Calculations on the removal of one surface atom as H2O(g) on initially bare rutile SnO2(110), after adsorbing 9.3 H per nm² (1.29 nm² cell) with rev-vdW-DF2//r2SCAN+rVV10 (remark: not checked against measurements; a rebuilt layer, which a real surface needn't reach; an upper bound; sensitive to the slab's thickness) yield a removal energy of the most easily removed site found, with surface species providing any ligands of 0.70 eV.